Calculated properties

LaCoNb2N4 [Cmcm]
functional: DFT-r2SCAN
density of electronic states at εF: 0.17 per eV per atom